formula & space group & system & functional & remark & result \\
\hline
ZrO2 & P42/nmc & Cl on O's site, with the pure elements as reservoirs & r2SCAN with HSE06 band edges & not checked against measurements & formation energy with the Fermi level at midgap 3.88 eV; ground-state defect charge for E_F − E_V = E_g/2 1 e \\
cubic GaP & - & Ge substitutional on P, Δμ_i = 0 for all elements, relative to the elemental phases & HSE06 & not checked against measurements & formation energy with the Fermi level at midgap 1.46 eV; ground-state defect charge for E_F − E_V = E_g/2 -1 e; formation energy at the VBM for charge state +1 2.08 eV; formation energy at the VBM for charge state 0 2.18 eV; formation energy at the VBM for charge state -1 2.58 eV \\
diamond-cubic Ge & Fd-3m, #227 & substitutional Pd, Δμ_i = 0 for all elements, relative to the elemental phases & HSE06 & an unsure finite-size correction; a hybrid suits this metal reservoir poorly; not checked against measurements & formation energy with the Fermi level at midgap 0.81 eV; ground-state defect charge for E_F − E_V = E_g/2 0.00 e; formation energy at the VBM for charge state 0 0.81 eV; formation energy at the VBM for charge state -1 1.28 eV; formation energy at the VBM for charge state -2 2.02 eV \\
2H-WS2 & P63/mmc, #194 & Mg interstitial defect, Δμ_i = 0 for all elements, relative to the elemental phases & HSE06 & a lower state may be missing; not checked against measurements & formation energy with the Fermi level at midgap 0.77 eV; ground-state defect charge for E_F − E_V = E_g/2 2 e; formation energy at the VBM for charge state +2 -0.82 eV; formation energy at the VBM for charge state +1 0.28 eV; formation energy at the VBM for charge state 0 1.61 eV \\
cubic Y2O3 & - & Mo interstitial defect, Δμ_i = 0 for all elements, relative to the elemental phases & HSE06 & a lower state may be missing; a hybrid suits this metal reservoir poorly; not checked against measurements & formation energy with the Fermi level at midgap 3.19 eV; ground-state defect charge for E_F − E_V = E_g/2 3 e; formation energy at the VBM for charge state +5 -7.77 eV; formation energy at the VBM for charge state +4 -6.71 eV; formation energy at the VBM for charge state +3 -5.29 eV; formation energy at the VBM for charge state +2 -2.34 eV \\
hexagonal BN & - & Ni substitutional on B, Δμ_i = 0 for all elements, relative to the elemental phases & r2SCAN+rVV10 with HSE06 band edges & not converged with the cell's size; not checked against measurements & formation energy with the Fermi level at midgap 6.83 eV; ground-state defect charge for E_F − E_V = E_g/2 -1 e \\
YAl3N4 & Cm & Ni on Y's site, an ordered alloy, with the pure elements as reservoirs & rev-vdW-DF2 with HSE06 band edges & not checked against measurements & formation energy with the Fermi level at midgap 3.50 eV; ground-state defect charge for E_F − E_V = E_g/2 0.00 e \\
paratellurite (TeO2) & - & S substitutional on O, Δμ_i = 0 for all elements, relative to the elemental phases & rev-vdW-DF2 with HSE06 band edges & not checked against measurements & formation energy with the Fermi level at midgap 2.60 eV; ground-state defect charge for E_F − E_V = E_g/2 0.00 e \\
diamond cubic Si & Fd-3m & interstitial Zn, with the pure elements as reservoirs & HSE06 & a lower state may be missing; not checked against measurements & formation energy with the Fermi level at midgap 2.54 eV; ground-state defect charge for E_F − E_V = E_g/2 1 e; formation energy at the VBM for charge state +2 1.64 eV; formation energy at the VBM for charge state +1 1.97 eV; formation energy at the VBM for charge state 0 2.69 eV \\
rutile SnO2 & - & Cd substitutional on Sn, Δμ_i = 0 for all elements, relative to the elemental phases & rev-vdW-DF2 with HSE06 band edges & not checked against measurements & formation energy with the Fermi level at midgap 5.67 eV; ground-state defect charge for E_F − E_V = E_g/2 -1 e \\
rutile TiO2 & P42/mnm, #136 & Ga substitutional on Ti, Δμ_i = 0 for all elements, relative to the elemental phases & r2SCAN with HSE06 band edges & not checked against measurements & formation energy with the Fermi level at midgap 4.62 eV; ground-state defect charge for E_F − E_V = E_g/2 -1 e \\
molybdenite (MoS2) & P63/mmc, #194 & Ge substitutional on Mo, Δμ_i = 0 for all elements, relative to the elemental phases & HSE06 & a hybrid suits this metal reservoir poorly; not checked against measurements & formation energy with the Fermi level at midgap 5.01 eV; ground-state defect charge for E_F − E_V = E_g/2 -1 e; formation energy at the VBM for charge state 0 5.49 eV; formation energy at the VBM for charge state -1 5.74 eV; formation energy at the VBM for charge state -2 6.58 eV \\
alpha-As2Te3 & - & H interstitial defect, Δμ_i = 0 for all elements, relative to the elemental phases & HSE06 & a lower state may be missing; not checked against measurements & formation energy with the Fermi level at midgap 0.68 eV; ground-state defect charge for E_F − E_V = E_g/2 1 e; formation energy at the VBM for charge state +1 0.30 eV; formation energy at the VBM for charge state -1 1.29 eV \\
sinoite (Si2ON2) & - & Cu substitutional on Si, Δμ_i = 0 for all elements, relative to the elemental phases & HSE06 & not checked against measurements & formation energy with the Fermi level at midgap 6.54 eV; ground-state defect charge for E_F − E_V = E_g/2 -2 e; formation energy at the VBM for charge state +1 8.82 eV; formation energy at the VBM for charge state 0 9.39 eV; formation energy at the VBM for charge state -1 10.53 eV; formation energy at the VBM for charge state -2 13.14 eV \\
Te-I & - & W interstitial defect, Δμ_i = 0 for all elements, relative to the elemental phases & rev-vdW-DF2 with HSE06 band edges & an unsure finite-size correction; a lower state may be missing; not checked against measurements & formation energy with the Fermi level at midgap 2.55 eV; ground-state defect charge for E_F − E_V = E_g/2 0.00 e \\
zincblende GaAs & - & Ir substitutional on Ga, at the chemical-potential limit giving the lowest formation energy, Δμ(Ir) = -0.69 eV, Δμ(Ga) = -0.42 eV (elemental references) & r2SCAN with HSE06 band edges & not checked against measurements & formation energy with the Fermi level at midgap 2.61 eV \\
MgAl2O4 spinel & Fd-3m, #227 & Na substitutional on Mg, Δμ_i = 0 for all elements, relative to the elemental phases & r2SCAN with HSE06 band edges & not checked against measurements & formation energy with the Fermi level at midgap 3.31 eV; ground-state defect charge for E_F − E_V = E_g/2 -1 e \\
N5 Ta3 & Cmcm, #63 & S substitutional on N, 8f Wyckoff site, 3 Ta neighbours at a mean 2.01 Å, elemental reservoirs & rev-vdW-DF2 with HSE06 band edges & not converged with the cell's size; not checked against measurements & formation energy with the Fermi level at midgap 0.69 eV; ground-state defect charge for E_F − E_V = E_g/2 1 e \\
tetragonal PbTiO3 & P4mm & F on O's site, on the 1b site with 1 Ti neighbours at a mean 1.76 Å, with the pure elements as reservoirs & r2SCAN with HSE06 band edges & not checked against measurements & formation energy with the Fermi level at midgap -1.06 eV; ground-state defect charge for E_F − E_V = E_g/2 1 e \\
baddeleyite-type HfO2 & - & Cr substitutional on Hf, Δμ_i = 0 for all elements, relative to the elemental phases & HSE06 & a hybrid suits this metal reservoir poorly; not checked against measurements & formation energy with the Fermi level at midgap 5.03 eV; ground-state defect charge for E_F − E_V = E_g/2 -1 e; formation energy at the VBM for charge state +2 5.46 eV; formation energy at the VBM for charge state +1 5.69 eV; formation energy at the VBM for charge state 0 6.41 eV; formation energy at the VBM for charge state -1 7.87 eV \\
zincblende GeSi & - & H substitutional on Ge, Δμ_i = 0 for all elements, relative to the elemental phases & r2SCAN with HSE06 band edges & not checked against measurements & formation energy with the Fermi level at midgap 3.25 eV; ground-state defect charge for E_F − E_V = E_g/2 -1 e \\
Al7 In1 N8 & Cm, #8 & Ta interstitial defect, atomically ordered alloy, each species in equilibrium with its pure elemental phase & rev-vdW-DF2 with HSE06 band edges & a lower state may be missing; an unsure finite-size correction; not checked against measurements & formation energy with the Fermi level at midgap 7.44 eV; ground-state defect charge for E_F − E_V = E_g/2 3 e \\
periclase (MgO) & - & Pt substitutional on Mg, Δμ_i = 0 for all elements, relative to the elemental phases & HSE06 & a hybrid suits this metal reservoir poorly; not checked against measurements & formation energy with the Fermi level at midgap 7.20 eV; ground-state defect charge for E_F − E_V = E_g/2 1 e; formation energy at the VBM for charge state +2 1.24 eV; formation energy at the VBM for charge state +1 3.93 eV; formation energy at the VBM for charge state 0 7.24 eV; formation energy at the VBM for charge state -1 12.06 eV \\
cubic diamond (C) & - & substitutional Bi, Δμ_i = 0 for all elements, relative to the elemental phases & rev-vdW-DF2 with HSE06 band edges & not converged with the cell's size; not checked against measurements & formation energy with the Fermi level at midgap 18.67 eV; ground-state defect charge for E_F − E_V = E_g/2 1 e \\